First-principles data

Ga vacancy with added H near the interface of amorphous SiO2 on β-Ga2O3(-201), depth 2.5 Å in β-Ga₂O₃ (from interface 1) by r²SCAN (remark: one site in one model; includes a wider rearrangement of the stack; the same calculation in HSE06 missed its lab check) => ε(+2/+1) − E_VBM(β-Ga₂O₃) 0.42 eV, ε(+1/0) − E_VBM(β-Ga₂O₃) 0.55 eV, ε(0/-2) − E_VBM(β-Ga₂O₃) 1.30 eV
C on O's site near the interface of amorphous Al2O3 on β-Ga2O3(-201), depth 3.4 Å in β-Ga₂O₃ (from interface 1) by r²SCAN (remark: one site in one model; a metastable level in HSE06; includes a wider rearrangement of the stack; an unsure charge correction; the same calculation in HSE06 missed its lab check) => ε(+3/+2) − E_VBM(β-Ga₂O₃) 1.56 eV